Computed values

formula	case	method	remark	energy of the transition state with respect to the separated reactants [eV]	activation barrier from the adsorbed state [eV]
bare Cu(111) surface	reaction [C6H4N3]* + Ru(tmm)(CO)3 → [C6H4N3]Ru(tmm)(CO)2* + CO (Ru(tmm)(CO)3 = tricarbonyl(trimethylenemethane)ruthenium) at a full inhibitor layer of benzotriazole (bound by benzotriazole → C6H4N3* + ½ H2; 4.7 per nm²), 1.48 nm² cell	r2SCAN+rVV10	not checked against measurements; from a constrained structure, not a true saddle	3.99	4.44
clean TiN(100) surface	reaction [C2H5O]* + RuCp2 → C5H5* + [C2H5O]Ru(C5H5) (RuCp2 = bis(cyclopentadienyl)ruthenium) at a full inhibitor layer of ethanol (bound by EtOH → C2H5O* + ½ H2; 6.7 per nm²), 1.78 nm² cell	rev-vdW-DF2//r2SCAN+rVV10	not checked against measurements; from a constrained structure, not a true saddle	6.67	7.08